Computed values

[r2SCAN with spin–orbit coupling] orthorhombic Ge2S3 [Pnma], conduction-band electrons (remark: The undoped crystal's own electrons and holes change the coefficient by 10 μV/K or more up to 10¹⁸ per cm³ at 600 K and up to 10¹⁹ at 900 K, and the second set's often at heavier doping and lower temperature too. Those values hang on the gap, and on giving electrons and holes the same relaxation time. r2SCAN usually makes a gap too narrow. HSE06 gives these bands a gap of 0.99 eV): S at carrier concentration 1e+18 cm⁻³ and T = 300 K = -606 uV/K, S at carrier concentration 1e+19 cm⁻³ and T = 300 K = -408 uV/K, S at carrier concentration 1e+20 cm⁻³ and T = 300 K = -213 uV/K, S at carrier concentration 1e+21 cm⁻³ and T = 300 K = -55 uV/K
[r2SCAN with spin–orbit coupling] cubic lead titanate [Pm-3m], conduction-band electrons: S at carrier concentration 1e+18 cm⁻³ and T = 300 K = -685 uV/K, S at carrier concentration 1e+19 cm⁻³ and T = 300 K = -487 uV/K, S at carrier concentration 1e+20 cm⁻³ and T = 300 K = -289 uV/K, S at carrier concentration 1e+21 cm⁻³ and T = 300 K = -99 uV/K
[HSE06 with spin–orbit coupling] hexagonal zinc telluride [P6_3mc], conduction-band electrons: S at carrier concentration 1e+18 cm⁻³ and T = 300 K = -227 uV/K, S at carrier concentration 1e+19 cm⁻³ and T = 300 K = -81 uV/K, S at carrier concentration 1e+20 cm⁻³ and T = 300 K = -56 uV/K
[HSE06 with spin–orbit coupling] kesterite AgCuSe4SnZn, conduction-band electrons: S at carrier concentration 1e+18 cm⁻³ and T = 300 K = -207 uV/K, S at carrier concentration 1e+19 cm⁻³ and T = 300 K = -70 uV/K, S at carrier concentration 1e+20 cm⁻³ and T = 300 K = -42 uV/K
[r2SCAN with spin–orbit coupling] monoclinic ZnSeO3·H2O [P2_1/c], hole transport: S at carrier concentration 1e+18 cm⁻³ and T = 300 K = 721 uV/K, S at carrier concentration 1e+19 cm⁻³ and T = 300 K = 523 uV/K, S at carrier concentration 1e+20 cm⁻³ and T = 300 K = 326 uV/K, S at carrier concentration 1e+21 cm⁻³ and T = 300 K = 141 uV/K
[r2SCAN with spin–orbit coupling] cubic rubidium hexachlorostannate [Fm-3m], conduction-band electrons: S at carrier concentration 1e+18 cm⁻³ and T = 300 K = -402 uV/K, S at carrier concentration 1e+19 cm⁻³ and T = 300 K = -212 uV/K, S at carrier concentration 1e+20 cm⁻³ and T = 300 K = -69 uV/K
[r2SCAN with spin–orbit coupling] rhombohedral Ba2S6TiZr [R-3m], hole transport (remark: The undoped crystal's own electrons and holes change the coefficient by 10 μV/K or more up to 10¹⁸ per cm³ at 300 K, up to 10¹⁹ at 600 K and up to 10²⁰ at 900 K, and the second set's often at heavier doping and lower temperature too. Those values, of which some even have their sign reversed, hang on the gap, and on giving electrons and holes the same relaxation time. r2SCAN usually makes a gap too narrow. HSE06 gives these bands a gap of 0.64 eV): S at carrier concentration 1e+18 cm⁻³ and T = 300 K = 285 uV/K, S at carrier concentration 1e+19 cm⁻³ and T = 300 K = 266 uV/K, S at carrier concentration 1e+20 cm⁻³ and T = 300 K = 115 uV/K, S at carrier concentration 1e+21 cm⁻³ and T = 300 K = 78 uV/K
[HSE06 with spin–orbit coupling] monoclinic ordered SiTe0.5Se1.5 [Cm], hole transport: S at carrier concentration 1e+18 cm⁻³ and T = 300 K = 615 uV/K, S at carrier concentration 1e+19 cm⁻³ and T = 300 K = 418 uV/K, S at carrier concentration 1e+20 cm⁻³ and T = 300 K = 227 uV/K, S at carrier concentration 1e+21 cm⁻³ and T = 300 K = 72 uV/K
[r2SCAN with spin–orbit coupling] monoclinic CLaO [C2/m], hole transport: S at carrier concentration 1e+18 cm⁻³ and T = 300 K = 666 uV/K, S at carrier concentration 1e+19 cm⁻³ and T = 300 K = 468 uV/K, S at carrier concentration 1e+20 cm⁻³ and T = 300 K = 272 uV/K, S at carrier concentration 1e+21 cm⁻³ and T = 300 K = 102 uV/K
[HSE06 with spin–orbit coupling] orthorhombic PPtSc [Pnma], conduction-band electrons: S at carrier concentration 1e+18 cm⁻³ and T = 300 K = -7 uV/K, S at carrier concentration 1e+19 cm⁻³ and T = 300 K = -8 uV/K, S at carrier concentration 1e+20 cm⁻³ and T = 300 K = -14 uV/K, S at carrier concentration 1e+21 cm⁻³ and T = 300 K = -14 uV/K
[HSE06 with spin–orbit coupling] rhombohedral BaGe2Li2Mg2 [R-3m], hole transport: S at carrier concentration 1e+18 cm⁻³ and T = 300 K = -54 uV/K, S at carrier concentration 1e+19 cm⁻³ and T = 300 K = -39 uV/K, S at carrier concentration 1e+20 cm⁻³ and T = 300 K = 75 uV/K, S at carrier concentration 1e+21 cm⁻³ and T = 300 K = 20 uV/K
[HSE06 with spin–orbit coupling] Ca3N2 [C2/m], holes: S at carrier concentration 1e+18 cm⁻³ and T = 300 K = 595 uV/K, S at carrier concentration 1e+19 cm⁻³ and T = 300 K = 398 uV/K, S at carrier concentration 1e+20 cm⁻³ and T = 300 K = 208 uV/K, S at carrier concentration 1e+21 cm⁻³ and T = 300 K = 49 uV/K
[r2SCAN with spin–orbit coupling] hexagonal perovskite Ba5O15Ta4, conduction-band electrons: S at carrier concentration 1e+18 cm⁻³ and T = 300 K = -536 uV/K, S at carrier concentration 1e+19 cm⁻³ and T = 300 K = -338 uV/K, S at carrier concentration 1e+20 cm⁻³ and T = 300 K = -153 uV/K, S at carrier concentration 1e+21 cm⁻³ and T = 300 K = -62 uV/K
[r2SCAN with spin–orbit coupling] GaH2P3O10·2H2O [P2/c], holes (remark: The holes are so heavy that they may hop rather than move in bands, which the calculation assumes): S at carrier concentration 1e+18 cm⁻³ and T = 300 K = 706 uV/K, S at carrier concentration 1e+19 cm⁻³ and T = 300 K = 507 uV/K, S at carrier concentration 1e+20 cm⁻³ and T = 300 K = 308 uV/K, S at carrier concentration 1e+21 cm⁻³ and T = 300 K = 109 uV/K
[HSE06 with spin–orbit coupling] monoclinic AgGeO5Sb [C2/c], conduction-band electrons: S at carrier concentration 1e+18 cm⁻³ and T = 300 K = -346 uV/K, S at carrier concentration 1e+19 cm⁻³ and T = 300 K = -162 uV/K, S at carrier concentration 1e+20 cm⁻³ and T = 300 K = -45 uV/K
[HSE06 with spin–orbit coupling] monoclinic O5SiW [C2/c], conduction-band electrons: S at carrier concentration 1e+18 cm⁻³ and T = 300 K = -633 uV/K, S at carrier concentration 1e+19 cm⁻³ and T = 300 K = -435 uV/K, S at carrier concentration 1e+20 cm⁻³ and T = 300 K = -243 uV/K, S at carrier concentration 1e+21 cm⁻³ and T = 300 K = -82 uV/K